Computed values

With r2SCAN meta-GGA, we obtain for S on the Co site at the Σ5 (310)[001] symmetric tilt GB in CaF₂-type CoSi2 (with 1.12 solute atoms per square nanometre) (remark: not checked against measurements; a lower structure may exist; a lower, rearranged form isn't counted) a segregation energy from the same sort of site in bulk CoSi2 (negative if bound) (most stable site) of -0.38 eV.